Simulation summary

When a neutral Au vacancy (VAu) (next to 2 O) in AuO (#15) (oxygen-rich, 32 atoms/cell) is calculated with MACE-MPA-0 (machine-learned potential), the defect formation energy is 0.50 eV.